First-principles data

Aurivillius-phase Ta2Bi2BaO9 (I4/mmm, #139); r2SCAN meta-GGA; density: 9.18 g/cm³
tetragonal NiFeScGe2 (I-4m2, #119); r2SCAN meta-GGA; mean Bader charge (Sc): 1.60 e; mean Bader charge (Fe): 0.20 e; mean Bader charge (Ni): -0.35 e; mean Bader charge (Ge): -0.73 e
rhombohedral MgY3La4Te8 (R-3m, #166); r2SCAN+rVV10; field gradient Vzz (Y): -0.61 ×10²¹ V/m²; field gradient's asymmetry (Y): 0.75; field gradient Vzz (Mg): 0.03 ×10²¹ V/m²
LaYGeS (R3m); r2SCAN+rVV10; mean Bader basin volume (La): 22.7 Å³; mean Bader basin volume (Y): 16.3 Å³; mean Bader basin volume (Ge): 34.1 Å³; mean Bader basin volume (S): 29.8 Å³